{"compound": "CoAg6Al", "space_group": "P4/mmm", "system": "+2.25% biaxial strain in the (001) plane, other dimensions held", "method": "TM", "density of states within about 0.4 eV of the Fermi level [states/eV per atom]": 0.393, "largest spin moment on one atom [μB]": 1.881}
{"compound": "C3Cr4N3V2", "space_group": "P3m1", "method": "HSE06 hybrid DFT", "density of states within about 0.4 eV of the Fermi level [states/eV per atom]": 0.213}
{"compound": "C10H6Br2AgI4N2", "space_group": "P-1", "method": "DFT-LDA", "density of states within about 0.4 eV of the Fermi level [states/eV per atom]": 0.115}
{"compound": "Au2InSb", "space_group": "P21/m", "system": "ordering with P21/m symmetry, 60% of pairs unlike", "method": "DFT (PBEsol)", "density of states within about 0.4 eV of the Fermi level [states/eV per atom]": 0.408}
{"compound": "Ir8Ni3", "space_group": "C2/m", "system": "+1.5% strain along [001], no Poisson relaxation", "method": "optB88-vdW", "density of states within about 0.4 eV of the Fermi level [states/eV per atom]": 1.240}
{"compound": "Nb2Co2GeSi", "space_group": "Pmc21", "system": "at 12 GPa", "method": "r2SCAN meta-GGA", "density of states within about 0.4 eV of the Fermi level [states/eV per atom]": 0.462}
{"compound": "Hf2MoSiC4", "space_group": "P3m1", "system": "P3m1 order with 30% unlike pairs", "method": "HSE06 hybrid DFT", "density of states within about 0.4 eV of the Fermi level [states/eV per atom]": 0.217}
{"compound": "In3S4", "space_group": "Fd-3m", "method": "revTPSS", "density of states within about 0.4 eV of the Fermi level [states/eV per atom]": 0.329}
{"compound": "Fe5Co2Ni", "space_group": "I4/mmm", "method": "r2SCAN meta-GGA", "density of states within about 0.4 eV of the Fermi level [states/eV per atom]": 0.588, "spin polarisation near the Fermi level [%]": -56.09, "largest spin moment on one atom [μB]": 2.931}
{"compound": "CsVAs2Se7", "space_group": "C2", "system": "on the lattice of CsVAs2S7", "method": "OFR2", "density of states within about 0.4 eV of the Fermi level [states/eV per atom]": 0.292}
{"compound": "ordered ZrTe0.5Se0.5", "space_group": "P21/m", "method": "r2SCAN meta-GGA", "density of states within about 0.4 eV of the Fermi level [states/eV per atom]": 0.509, "energy relative to the Pmc21 order [meV/atom]": -5.532}
{"compound": "La4Ni6Pt2SiGe7", "space_group": "I-42m", "method": "r²SCAN+rVV10", "density of states within about 0.4 eV of the Fermi level [states/eV per atom]": 0.565}
{"compound": "ordered Hf1.5Ti2.5C2SO", "space_group": "Pm", "system": "at the lattice parameters of Hf3Zr5C4S2O2", "method": "r2SCAN meta-GGA", "density of states within about 0.4 eV of the Fermi level [states/eV per atom]": 0.406}
{"compound": "AgGaSe4Sn", "space_group": "Imma", "method": "DFT (PBEsol)", "remark": "doubtful: the average over energy may be far from the value at the Fermi level itself, and can even change the other way", "density of states within about 0.4 eV of the Fermi level [states/eV per atom]": 0.279}
{"compound": "C8H6N2O2Te4", "space_group": "P-1", "system": "at 8 GPa", "method": "TASK", "density of states within about 0.4 eV of the Fermi level [states/eV per atom]": 0.034}
{"compound": "AuC4Nb8Sn3", "space_group": "Imm2", "system": "under 3 GPa", "method": "SG4", "density of states within about 0.4 eV of the Fermi level [states/eV per atom]": 0.500}